Simulation summary

Q: What does r²SCAN (Freysoldt) give for three-coordinated O vacancy next to Ta and La dopants in HfO$_{2}$ (Δμ(O) = −1 eV)?
A: The thermal depth of the first trapped electron is 1.78 eV, the photoionization energy of the first trapped electron is 2.97 eV, the U_eff is 0.428 eV and the E$_{bind}$ is 1.36 eV.